Simulation summary

Q: What does r2SCAN+rVV10 give for Na2TaNbTe4 (space group P-6m2)?
A: The ΔHf is -0.70 eV/atom.

Task: estimate the B3LYP result for nickel indium oxide (Ni2In2O7) (space group Fd-3m).
Answer: ΔHf -1.20 eV/atom

Task: estimate the DFT (r2SCAN) result for RuB2 (space group R-3m).
Answer: ΔHf -0.22 eV/atom

Q: What does DFT (r2SCAN) give for barium palladium phosphide (BaPd2P2) (space group P4/mmm)?
A: The ΔHf is -0.90 eV/atom.